First-principles data

When Ni3Sn-type Ti3In is calculated with r²SCAN+rVV10, the elongation ratio of the Wulff shape is 1.05, the ECS flatness is 1, the percentage of total facet area from the dominant form in the equilibrium morphology is 42 %, the ⟨γ⟩_Wulff is 2.10 J/m2, the E_f of a 5 nm nanoparticle is 0.103 eV/atom and the particle sphericity from the Wulff construction is 0.96.
We ran r²SCAN+rVV10 on CdZnSn2As4 (I-4) and found that its elongation ratio of the Wulff shape is 1.053, its ECS flatness is 1, its percentage of total facet area from the dominant form in the equilibrium morphology is 25 %, its ⟨γ⟩_Wulff is 0.77 J/m2, its E_f of a 5 nm nanoparticle is -0.052 eV/atom and its particle sphericity from the Wulff construction is 0.97.